{"compound": "MgAuGa", "space_group": "P-62m", "system": "relaxed using the r2SCAN functional", "method": "PBEsol + Boltzmann transport with a constant mean free path", "remark": "the same calculation in r2SCAN missed its lab check; the mean Hall coefficient's sign depends on the scattering that is assumed", "ordinary Hall coefficient R_0 at 295 K in a weak field parallel to a (negative for electron-like carriers) [×10⁻¹⁰ m³/C]": -0.208, "ordinary Hall coefficient R_0 in the low-field limit (T = 295 K, H ∥ c, negative for electrons) [×10⁻¹⁰ m³/C]": -0.139, "ordinary R_H at 295 K (low-field limit, directional average, negative if electron-like) [×10⁻¹⁰ m³/C]": -0.185}
{"compound": "SrNi2P2", "space_group": "I4/mmm", "system": "relaxed using the r2SCAN functional", "method": "HSE06 + Boltzmann transport with a constant relaxation time", "remark": "the same calculation in r2SCAN missed its lab check on Hall coefficients for a constant mean free path; a component's sign depends on the scattering that is assumed; so anisotropic that a polycrystal's value can lie far from the mean", "ordinary Hall coefficient R_0 at 295 K in a weak field parallel to a (negative for electron-like carriers) [×10⁻¹⁰ m³/C]": 0.761, "ordinary Hall coefficient R_0 in the low-field limit (T = 295 K, H ∥ c, negative for electrons) [×10⁻¹⁰ m³/C]": -0.473, "ordinary R_H at 295 K (low-field limit, directional average, negative if electron-like) [×10⁻¹⁰ m³/C]": 0.350}
{"compound": "Ca5Ir", "space_group": "Pnma", "system": "r2SCAN structure, axes c < a < b", "method": "PBEsol + Boltzmann transport with a constant relaxation time", "remark": "the same calculation in r2SCAN missed its lab check on Hall coefficients for a constant mean free path", "ordinary Hall coefficient R_0 at 295 K in a weak field parallel to a (negative for electron-like carriers) [×10⁻¹⁰ m³/C]": -8.50, "ordinary R_H at 295 K (H ∥ b, low-field limit, negative if electron-like) [×10⁻¹⁰ m³/C]": -2.90, "ordinary Hall coefficient R_0 in the low-field limit (T = 295 K, H ∥ c, negative for electrons) [×10⁻¹⁰ m³/C]": -5.83, "ordinary R_H at 295 K (low-field limit, directional average, negative if electron-like) [×10⁻¹⁰ m³/C]": -5.74}
{"compound": "ZrRuP", "space_group": "Pnma", "system": "r2SCAN structure, axes b < a < c", "method": "PBEsol + Boltzmann transport with a constant relaxation time", "remark": "the same calculation in r2SCAN missed its lab check on Hall coefficients for a constant mean free path", "ordinary Hall coefficient R_0 at 295 K in a weak field parallel to a (negative for electron-like carriers) [×10⁻¹⁰ m³/C]": -0.792, "ordinary R_H at 295 K (H ∥ b, low-field limit, negative if electron-like) [×10⁻¹⁰ m³/C]": 0.264, "ordinary Hall coefficient R_0 in the low-field limit (T = 295 K, H ∥ c, negative for electrons) [×10⁻¹⁰ m³/C]": -0.571, "ordinary R_H at 295 K (low-field limit, directional average, negative if electron-like) [×10⁻¹⁰ m³/C]": -0.367}